DFT-r2SCAN run on Ba2ScAuO6 (space group #225) (remark: doubtful) finished: hole mass (harmonic mean over directions) = 3.021 m_e